{"compound": "hydroxyl-covered monoclinic ZrO2(001) with a bridging OH density of 7.5 × 10¹⁴ cm⁻²", "system": "N atom (in C8H26HfN4; bonded to 2 C and Hf; one of 2 alike) of reacted Hf(NMe2)4 (turned into C8H26HfN4 (with H2 from the slab, on O)), coverage 0.93 per nm²", "method": "PBEsol ΔSCF on r²SCAN+rVV10 geometries", "remark": "its lab check passed, but had no case like this; other products may be lower", "binding energy Eb of the nitrogen 1s level with respect to the vacuum level of the surface without adsorbates (calibrated to one measured line) [eV]": 402.78}